Computed values

When MoRhPt (space group I4mm) is calculated with DFT (PBEsol) (remark: without LO-TO splitting), the highest optical phonon frequency at Γ is 253 cm^-1.
When Al1 As1 Ga2 N2 (space group Imm2) is calculated with DFT (PBEsol) (remark: without LO-TO splitting), the highest optical phonon frequency at Γ is 590 cm^-1.
We ran DFT (PBEsol) on Cr1 Hf1 P1 (space group P6̄2m) (remark: without LO-TO splitting) and found that its highest optical phonon frequency at Γ is 415 cm^-1.
When Au3In3Sb (space group R-3) is calculated with DFT (PBEsol) (remark: without LO-TO splitting), the highest optical phonon frequency at Γ is 147 cm^-1.
We ran MACE-MPA-0 (machine-learned potential) on LiMgPdSn-type TiFeCoSn (remark: without LO-TO splitting) and found that its highest optical phonon frequency at Γ is 234 cm^-1.
When Ge3 Mo1 Si3 W2 (space group I4mm) is calculated with DFT (PBEsol) (remark: without LO-TO splitting), the highest optical phonon frequency at Γ is 405 cm^-1.
When As2 Ba2 Mg1 (space group Cmc2₁) is calculated with DFT (PBEsol) (remark: without LO-TO splitting), the highest optical phonon frequency at Γ is 253 cm^-1.
When Au1 Pd5 (space group C2/m) is calculated with DFT (PBEsol) (remark: without LO-TO splitting), the highest optical phonon frequency at Γ is 223 cm^-1.